DFT results

[r2SCAN] tetragonal HgGaSe₂ (I4/mcm, no. 140), under an applied pressure of 8 GPa: volume = 21.0 Å^3/atom
[r2SCAN] monoclinic Ba₄Ca₂SnGeTe₈ (C2/m, no. 12), shear strain of +4.5% between the [001] and [010] directions (remark: doubtful): average electron effective mass = 0.42 mₑ
[HSE06] tetragonal ordered Fe₃Ga₀.₅In₀.₅ (P4/mmm, no. 123) (remark: doubtful: it relaxed to a cell whose proportions differ from the given one's by over 8%): formation energy per atom = -0.01 eV atom⁻¹
[PBEsol] FeCoSi (Pnma), at 7.5 GPa: computed energy band gap = 0.00 eV